Computed values

| Formula | Symmetry | Case | Method | Cleavage energy Ecl [J m-2] |
|---|---|---|---|---|
| WMo₂S₄Te₂ | Cm | ultrathin sheet, 1 monolayer | r²SCAN+D3(BJ) | 0.5 |
| kaolinite (H₄Al₂Si₂O₉) | - | ultrathin sheet, 1 monolayer | PET-MAD-S 1.6+D3(BJ) (machine-learned potential) | 0.5 |
| WSnS4 | Pmmn | sheet, 4 layers | DFT-LDA | 0.4 |
| Zr₃TaSe₇Te | Cm | ultrathin sheet, 1 monolayer | r²SCAN+rVV10 | 0.3 |
| Sb₆S₄Te₅ | Cm | ultrathin sheet, 2-layer slab | PET-MAD-S 1.6+D3(BJ) (machine-learned potential) | 0.4 |
| Hf2SSe3 | P21/m | sheet, 1 layer | r²SCAN+D3(BJ) | 0.3 |
| ordered W₀.₅Mo₀.₅STe | P2/m | ultrathin sheet, 3-layer slab | r²SCAN+D3(BJ)-ATM | 0.3 |
| MoSSe | R3m | ultrathin sheet, 2-layer slab | MACE-MPA-0+D3(BJ) (machine-learned potential) | 0.5 |
| Hf₂TaSe₆ | R-3 | ultrathin sheet, 2-layer slab | r²SCAN+D3(BJ) | 0.4 |
| WMoS4 | Pc | sheet, 2 layers | rev-vdW-DF2 | 0.4 |
| W2Mo3S5Se5 | Cm | sheet, 2 layers | rVV10 | 0.5 |
| At₂Br | C2 | ultrathin sheet, 1 monolayer | rVV10 | 0.3 |
| GeS | P6₃mc | ultrathin sheet, 1 monolayer | rev-vdW-DF2 | 0.3 |
| TaW2S3Se3 | Cm | sheet, 1 layer | r²SCAN+D3(BJ) | 0.5 |
| NbS₂ | R-3m | ultrathin sheet, 4-layer slab | r²SCAN+D3(BJ) | 0.5 |
| Sc₂Se₃ | P-3m1 | ultrathin sheet, 3-layer slab | HSE06+D3 | 0.2 |